Task: estimate the ωB97X-D3(BJ) result for the gas-phase protonolysis TS for Ta(CH3O)2Cl3 + CH3OH → Ta(CH3O)3Cl2 + HCl (along the singlet reaction coordinate).
Answer: modulus of the imaginary frequency ω‡ 241 1/cm and Σq_Hirshfeld (atoms of reactant 1) 0.00 e

Q: What does ωB97X-D3(BJ) give for the first-order saddle point along the gas-phase silylation pathway from GaF3 + SiHCl3 to Ga(SiCl3)F2 + HF (along the singlet reaction coordinate)?
A: The modulus of the imaginary frequency ω‡ is 1062 1/cm, the Ga–H distance for the extra bond between the two reactants is 1.88 Å, the Ga-H MBO (additional reactant–reactant bond) is 0.14, the Ga–Cl distance for the extra bond between the two reactants is 2.81 Å, the Ga-Cl MBO (additional reactant–reactant bond) is 0.15 and the Σq_Hirshfeld (atoms of reactant 1) is -0.15 e.

Task: estimate the ωB97X-D3(BJ) result for the transition structure for MoH(GeH3)Cl4 formation from MoCl4 and GeH4 by gas-phase oxidative addition (along the singlet reaction coordinate).
Answer: modulus of the imaginary frequency ω‡ 73 1/cm and Σq_Hirshfeld (atoms of reactant 1) -0.04 e

Q: What does ωB97X-D3(BJ) give for the transition state of the gas-phase abstraction Ru(MeCp)2 + O → Ru(cyclo[C(CH2)CHCHCHCH])(MeCp) + OH (triplet channel)?
A: The modulus of the imaginary frequency ω‡ is 1252 1/cm, the Σq_Hirshfeld (atoms of reactant 1) is 0.12 e and the sum of atomic spin populations over the first reactant is 0.53.

Task: estimate the ωB97X-D3(BJ) result for the transition state of the gas-phase addition Nb((CH3)3CN)(N(CH3)2)3 + BCl3 → Nb(BCl2NC(CH3)3)(N(CH3)2)3Cl (step 1 of the 2-step singlet mechanism).
Answer: modulus of the imaginary frequency ω‡ 133 1/cm and Σq_Hirshfeld (atoms of reactant 1) -0.02 e

Task: estimate the ωB97X-D3(BJ) result for the gas-phase ligand-exchange TS for MoO2Cl2 + BBr3 → MoO2BrCl + BBr2Cl (step 2 of the 2-step singlet mechanism).
Answer: modulus of the imaginary frequency ω‡ 131 1/cm and Σq_Hirshfeld (atoms of reactant 1) 0.09 e

Task: estimate the ωB97X-D3(BJ) result for the transition state of the gas-phase abstraction Co(acac)2 + OH → Co(CH3C(O)CHC(CH2)O)(acac) + H2O (quintet path; acac: acetylacetonate).
Answer: modulus of the imaginary frequency ω‡ 1234 1/cm, C–O distance for the extra bond between the two reactants 2.50 Å, C-O MBO (additional reactant–reactant bond) 0.13, Σq_Hirshfeld (atoms of reactant 1) 0.10 e and sum of atomic spin populations over the first reactant 3.38

Q: What does ωB97X-D3(BJ) give for the transition state of the gas-phase abstraction Rh(EtCp)(chd) + OH → Rh(cyclo[CH2CHCHCHCHCH])(EtCp) + H2O (doublet path; chd: 1,3-cyclohexadiene)?
A: The modulus of the imaginary frequency ω‡ is 1667 1/cm, the Rh–O distance for the extra bond between the two reactants is 2.10 Å, the Rh-O MBO (additional reactant–reactant bond) is 0.50, the Σq_Hirshfeld (atoms of reactant 1) is 0.17 e and the sum of atomic spin populations over the first reactant is 0.93.

Task: estimate the ωB97X-D3(BJ) result for the transition state of the gas-phase ligand exchange In(CH3)3 + SiCl(CH3)3 → In(CH3)2Cl + Si(CH3)4 (singlet path).
Answer: modulus of the imaginary frequency ω‡ 250 1/cm and Σq_Hirshfeld (atoms of reactant 1) 0.01 e

Task: estimate the ωB97X-D3(BJ) result for the transition state of the gas-phase protolysis Ru(acac)3 + HCl → Ru(acac)2Cl + Hacac (doublet path; Hacac: acetylacetone (enol), acac: acetylacetonate).
Answer: modulus of the imaginary frequency ω‡ 152 1/cm, Σq_Hirshfeld (atoms of reactant 1) 0.30 e and sum of atomic spin populations over the first reactant 0.97

Q: What does ωB97X-D3(BJ) give for the gas-phase protonolysis TS for SiBr4 + (CH3)3CNH2 → SiBr3NHC(CH3)3 + HBr (along the singlet reaction coordinate)?
A: The modulus of the imaginary frequency ω‡ is 118 1/cm and the Σq_Hirshfeld (atoms of reactant 1) is -0.33 e.

Q: What does ωB97X-D3(BJ) give for the transition state of the gas-phase protolysis MnCp2 + CH3SH → Mn(CH3S)Cp + CpH (sextet path)?
A: The modulus of the imaginary frequency ω‡ is 1177 1/cm, the Σq_Hirshfeld (atoms of reactant 1) is 0.02 e and the sum of atomic spin populations over the first reactant is 4.89.

Q: What does ωB97X-D3(BJ) give for the transition state of the gas-phase protolysis ZrCl4 + CH3CH2OH → Zr(CH3CH2O)Cl3 + HCl (singlet path)?
A: The modulus of the imaginary frequency ω‡ is 444 1/cm and the Σq_Hirshfeld (atoms of reactant 1) is -0.05 e.

Task: estimate the ωB97X-D3(BJ) result for the transition state of the gas-phase ligand exchange SiH(N(CH3)2)3 + Zn(C2H5)2 → Si(CH2CH3)(N(CH3)2)3 + ZnH(C2H5) (along the singlet reaction coordinate).
Answer: modulus of the imaginary frequency ω‡ 188 1/cm, N–Zn distance for the extra bond between the two reactants 2.10 Å, N-Zn MBO (additional reactant–reactant bond) 0.39, Si–Zn distance for the extra bond between the two reactants 2.45 Å, Si-Zn MBO (additional reactant–reactant bond) 0.21 and Σq_Hirshfeld (atoms of reactant 1) -0.03 e

Task: estimate the ωB97X-D3(BJ) result for the transition state of the gas-phase abstraction Mo(PhEt)2 + CH3 → Mo(cyclo[C(CHCH3)CHCHCHCHCH])(PhEt) + CH4 (doublet path; PhEt: ethylbenzene).
Answer: modulus of the imaginary frequency ω‡ 1759 1/cm, Σq_Hirshfeld (atoms of reactant 1) 0.02 e and sum of atomic spin populations over the first reactant 0.48

Q: What does ωB97X-D3(BJ) give for the gas-phase ligand-exchange TS for Co(CH2CHCH2)(CO)3 + Al(C2H5)3 → Co(C2H5)(CO)3 + Al(CH2CHCH2)(C2H5)2 (step 2 of the 2-step singlet mechanism)?
A: The modulus of the imaginary frequency ω‡ is 343 1/cm, the Co–Al distance for the extra bond between the two reactants is 2.67 Å, the Co-Al MBO (additional reactant–reactant bond) is 0.22 and the Σq_Hirshfeld (atoms of reactant 1) is 0.10 e.